compound, space group, system, theory, result
orthorhombic Mo7WCr, Fmm2, -, HSE06, density of states within about 0.4 eV of the Fermi level 0.453 states/eV per atom; energy of mixing from Mo8Cr and W8Cr in the I4/mmm structure -2.725 meV/atom
monoclinic As2Te5, C2/m, "point defect As_Te⁰ (2-fold site), cell size N_atoms = 35", MS-B86bl, density of states within about 0.4 eV of the Fermi level 0.253 states/eV per atom
Ir2CoNi, I4/mmm, "Zn substituting for Co, 20% Zn", rev-vdW-DF2, density of states within about 0.4 eV of the Fermi level 1.469 states/eV per atom; spin polarisation near the Fermi level -3.83 %; largest spin moment on one atom 0.202 μB
orthorhombic TaNbMoAl9, Fmm2, "point defect H_i⁰, cell size N_atoms = 36", HSE06, density of states within about 0.4 eV of the Fermi level 0.239 states/eV per atom
orthorhombic TiSiGe, Fdd2, "point defect Va_Ti⁰, cell size N_atoms = 36", r2SCAN, density of states within about 0.4 eV of the Fermi level 0.402 states/eV per atom
orthorhombic Nb5Si3, Fmmm, "point defect Sb_Si (site 3 of 3), on 1 of 12 sublattice sites", PBEsol, density of states within about 0.4 eV of the Fermi level 0.471 states/eV per atom
tetragonal SrPd2ZnGa, I-4m2, "point defect Va_Sr⁰, cell size N_atoms = 25", r2SCAN+SOC, density of states within about 0.4 eV of the Fermi level 0.402 states/eV per atom
trigonal Mg3Ag2Ga4Al2, P-3m1, -, PBEsol, density of states within about 0.4 eV of the Fermi level 0.281 states/eV per atom
La3Pt3Bi4, I-43d, "Hf substituting for La, 16.7% Hf", LAK, density of states within about 0.4 eV of the Fermi level 0.679 states/eV per atom
monoclinic TaSn2SSe5, Cm, "point defect F_i⁰, cell size N_atoms = 27", r2SCAN+D3(BJ), density of states within about 0.4 eV of the Fermi level 0.235 states/eV per atom
hexagonal UPt4B, P6/mmm, "point defect Cu_Pt (next to 2 B), doped with 12.5% copper", PBEsol, density of states within about 0.4 eV of the Fermi level 1.434 states/eV per atom; spin polarisation near the Fermi level 71.32 %; net spin moment of the cell 4.267 μB; largest spin moment on one atom 2.022 μB
tetragonal La2CoPdC, P4/mmm, -, SOGGA, density of states within about 0.4 eV of the Fermi level 0.566 states/eV per atom
BaMnCoP2, I-4m2, -, PBEsol, density of states within about 0.4 eV of the Fermi level 0.618 states/eV per atom; shear modulus (Hill average) 60.84 GPa; Young's modulus (Hill average) 151.0 GPa; elastic constant C11 201.0 GPa; elastic constant C12 65.65 GPa; elastic constant C13 62.68 GPa
trigonal BaLaNi2As2, P-3m1, "point defect Sn_As, on 1 of 8 sublattice sites", HSE06, density of states within about 0.4 eV of the Fermi level 0.368 states/eV per atom
triclinic Si7C4Ge3, P1, "point defect B_C (site 1 of 4), on 1 of 8 sublattice sites", r2SCAN, density of states within about 0.4 eV of the Fermi level 0.108 states/eV per atom
cubic RhCuAl2, Fm-3m, "point defect Pb_Al, on 1 of 16 sublattice sites", r2SCAN+SOC, density of states within about 0.4 eV of the Fermi level 0.357 states/eV per atom